Simulation summary

We ran DFT-r2SCAN on the C14 Laves phase TiCr<sub>2</sub>(10-10) surface (slab thickness = 4.2 Å) and found that its density of electronic states g(E) within roughly 0.2 eV on either side of the Fermi level is 1.321 states/eV per atom.

We ran DFT-HSE06 on the Na<sub>Hf</sub> defect (site 3 of 3) in Hf<sub>5</sub>TaC<sub>4</sub>N<sub>2</sub> in P-3m1 (1-in-15 replacement) and found that its density of electronic states g(E) within roughly 0.4 eV on either side of the Fermi level is 0.155 states/eV per atom.

In the lab, Ni (Fm-3m) shows a mean surface energy of 2.28 J/m² (solid-vapor surface). When the hexagonal close-packed Ni(11-20) surface (slab thickness = 7.3 Å) is calculated with MACE-MPA-0 (machine-learned potential), the γ<sub>surf</sub> is 3.12 J m-2.

Experiment gives undoped HgSe (F-43m) a band gap of 0.0 eV (zero-gap material). We ran HISS on the Hf<sub>Hg</sub> defect in zinc-blende HgSe in F-43m (1-in-16 replacement) and found that its calculated largest energy gap near the Fermi level is 0.347 eV and its calculated highest occupied to lowest unoccupied eigenvalue gap is 0.000 eV.

We ran DFT-r2SCAN on a (001) thin film of YMnGe (roughly 14 angstroms thick, using the ordered phase's crystallographic axes, outermost yttrium atoms replaced by lanthanum) and found that its net spin moment is 0.96 μB/atom.

When the SrFeRhAs<sub>2</sub>(1 0 0) surface in I-4m2 (slab thickness = 7.9 Å) is calculated with PBEsol+DMFT, the calculated E<sub>gap</sub> is 0.00 eV.

When a (110) thin film of TiNb (thickness ≈ 10 Å, Al substituted for the outermost Nb) is calculated with DFT-PBEsol, the work function is 4.12 eV.

We ran DFT-r2SCAN on the Pd<sub>Cu</sub> defect in AgCuNiSn in Ama2 (1-in-8 replacement) and found that its ΔE<sub>sub</sub> is -0.83 eV.

We ran HISS on GdSi in Pnma and found that its density of electronic states g(E) within roughly 0.2 eV on either side of the Fermi level is 0.496 states/eV per atom, its spin polarisation of the electronic states near the Fermi level is -26.36 % and its max. atomic spin moment m<sub>s</sub> is 7.233 μB.

We ran DFT-r2SCAN on the Vac<sub>N</sub> (q = 0) defect in AcZn<sub>2</sub>VN<sub>4</sub> in I-42m (32-atom supercell) and found that its total spin magnetic moment of the cell is 1 μB and its max. atomic spin moment m<sub>s</sub> is 0.224 μB.

When Sn substituting for In (site 3 of 3) in In3GaAs4 in P-4m2 (1 in 12) is calculated with DFT-r2SCAN (remark: doubtful), the ΔE<sub>sub</sub> is 1.10 eV.

We ran vdW-DF2 on a (110) thin film of CaYIr (film thickness ~7 Å) and found that its electron affinity is 2.57 eV.